When antiperovskite Dy$_{3}$AlC is calculated with HSE06, the Seebeck coefficient α at 300 K without doping is -32 uV/K, the Seebeck coefficient α at 600 K without doping is -28 uV/K and the Seebeck coefficient α at 900 K without doping is -21 uV/K.